alpha-quartz SiO2 (P3221) by DFT (PBEsol) -> relative energy E_rel (reference: P41212 structure) 1.50 meV per atom